First-principles data

crystal	space group	system	functional	remark	E − EFM (FM-initialized reference) [meV per Mn atom]
Mn3Si4	I4/mmm	no spin	MS-B86bl	doubtful: it includes the strain energy of another functional's geometry	16.01
hexagonal Mn2 Sn1	P-62m, No. 189	non-spin-polarized	r²SCAN	doubtful: it includes the strain energy of another functional's geometry	1205
monoclinic Mn1 S3 Sn1	P21/m, No. 11	ferromagnetic (010) planes stacked antiferromagnetically	optB88-vdW	doubtful: it includes the strain energy of another functional's geometry	-56.71
tetragonal Au1 Mn5 Pt4	P4/mmm, No. 123	non-spin-polarized	LDA	doubtful: it includes the strain energy of another functional's geometry	-49.45
tetragonal Cd4 Mn1 S4 Se1	I-4, No. 82	ferromagnetic (001) planes stacked antiferromagnetically	N12	doubtful: it includes the strain energy of another functional's geometry	-8.99
tetragonal ordered Hf0.8Zr0.2Mn	P4/mmm, No. 123	non-spin-polarized	GGA-PBEsol	doubtful: the reference from which the result counts may be unsound	3.55
Mg2MnIBr5	Cm	spins alternating (010) planes	vdW-DF2	doubtful: it includes the strain energy of another functional's geometry	-3.88
Mn3Pd7	C2/m	no spin	GGA-PBEsol	doubtful	1136